DFT results

GaAs (F-43m), N on As's site at the As core of the perfect 60° dislocation, Burgers vector 1/2⟨110⟩, line along ⟨110⟩, glide plane (111), core structure: glide set, with a 5/7 ring and a single period, one defect per 16.0 Å of line by r2SCAN → distance from N to its nearest atom (at the core, charge 0) 1.99 Å, Löwdin charge of N (at the core, charge 0) -0.74 e, distance of its best site from the core's centre (charge 0) 3.8 Å, excess Voronoi volume of its best site in the clean core (charge 0) -7.4 %